Ga$_6$As$_5$Sb [P3m1] by PET-MAD-S 1.6 (machine-learned potential) -> volume per atom 23.8 Å3/atom